Calculated properties

bare Ag(111) following sulfur adsorption, 4.6 × 10¹⁴ cm⁻² S added, 0.86 nm^2 surface supercell by r2SCAN+rVV10 (remark: a rebuilt layer, which a real surface needn't reach; from a provisional projection) → ICOHP(S-Ag), mean for added S bonded to 4 Ag -1.65 eV, ICOBI_avg (S–Ag) for added S with 4 S–Ag bonds 0.30